Simulation summary

[DFT-r2SCAN] MgFe2CoC (P4/mmm, No. 123): electronic density of states at the Fermi level N(E_F) = 0.34 per eV per atom, bare electronic specific heat coefficient γ = 3.95 mJ/(mol K²)
[DFT-r2SCAN] Y3CTe (Cmcm): electronic density of states at the Fermi level N(E_F) = 0.46 per eV per atom, bare electronic specific heat coefficient γ = 5.40 mJ/(mol K²)
[DFT-r2SCAN] Ca3Al2 (P42/mnm, No. 136): electronic density of states at the Fermi level N(E_F) = 0.53 per eV per atom, bare electronic specific heat coefficient γ = 6.30 mJ/(mol K²); vs measured: Ca3Al2 (amorphous): Sommerfeld coefficient 2.01 ×10⁻⁴ k_B/K per atom (low-temperature specific heat)
[DFT-r2SCAN] Ba2Sr6Ca (C2/m, No. 12): electronic density of states at the Fermi level N(E_F) = 0.32 per eV per atom, bare electronic specific heat coefficient γ = 6.84 mJ/(mol K²)